First-principles data

Mg2TeSe (I-42d) by r2SCAN+SOC => valence-band split-off energy 0.65 eV, valence-band spin splitting 0.00 meV, conduction band spin-splitting energy 0.00 meV
CuIn2PS2 (I-4m2) by r2SCAN+SOC => valence-band split-off energy 0.059 eV, valence-band spin splitting 13 meV, spin-splitting parameter α of the valence band 0.28 eV Å, conduction band spin-splitting energy 0.00 meV, linear spin-splitting coefficient of the conduction band 0.17 eV Å
ThRhSb (F-43m) by r2SCAN+SOC => valence-band split-off energy 0.087 eV, valence-band spin splitting 8 meV, conduction band spin-splitting energy 0.00 meV
CuIn2PSe2 (I-4m2) by r2SCAN+SOC => valence-band split-off energy 0.080 eV, valence-band spin splitting 1 meV, spin-splitting parameter α of the valence band 0.22 eV Å, conduction band spin-splitting energy 0.00 meV, linear spin-splitting coefficient of the conduction band 0.30 eV Å
Na6BrCl5 (C2/m) by r2SCAN+SOC => valence-band split-off energy 0.29 eV, valence-band spin splitting 0.00 meV, spin-splitting parameter α of the valence band 0.00 eV Å, conduction band spin-splitting energy 0.00 meV, linear spin-splitting coefficient of the conduction band 0.00 eV Å
Cu2MgSnTe4 (I-42m) by r2SCAN+SOC => valence-band split-off energy 0.48 eV, valence-band spin splitting 10 meV, spin-splitting parameter α of the valence band 0.25 eV Å, conduction band spin-splitting energy 2 meV, linear spin-splitting coefficient of the conduction band 0.31 eV Å
Cu3PSe4 (I-42m) by r2SCAN+SOC => valence-band split-off energy 0.15 eV, valence-band spin splitting 0.00 meV, spin-splitting parameter α of the valence band 0.14 eV Å, conduction band spin-splitting energy 0.00 meV, linear spin-splitting coefficient of the conduction band 0.13 eV Å
SrCu2Te2 (P-3m1) by r2SCAN+SOC => valence-band split-off energy 0.50 eV, valence-band spin splitting 0.00 meV, spin-splitting parameter α of the valence band 0.00 eV Å, conduction band spin-splitting energy 0.00 meV, linear spin-splitting coefficient of the conduction band 0.00 eV Å
KLi2LaSb2 (P-3m1) by r2SCAN+SOC => valence-band split-off energy 0.56 eV, valence-band spin splitting 0.00 meV, spin-splitting parameter α of the valence band 0.00 eV Å, conduction band spin-splitting energy 0.00 meV, linear spin-splitting coefficient of the conduction band 0.00 eV Å
CaPtF6 (R-3) by r2SCAN+SOC => valence-band split-off energy 0.69 eV, valence-band spin splitting 0.00 meV, spin-splitting parameter α of the valence band 0.00 eV Å, conduction band spin-splitting energy 0.00 meV, linear spin-splitting coefficient of the conduction band 0.00 eV Å
ZnGa2SeS3 (P1) by r2SCAN+SOC => valence-band split-off energy 0.16 eV, valence-band spin splitting 0.00 meV, spin-splitting parameter α of the valence band 0.10 eV Å, conduction band spin-splitting energy 0.00 meV, linear spin-splitting coefficient of the conduction band 0.10 eV Å
Sc2S3 (Fddd) by r2SCAN+SOC => valence-band split-off energy 0.098 eV, valence-band spin splitting 0.00 meV, spin-splitting parameter α of the valence band 0.00 eV Å, conduction band spin-splitting energy 0.00 meV, linear spin-splitting coefficient of the conduction band 0.00 eV Å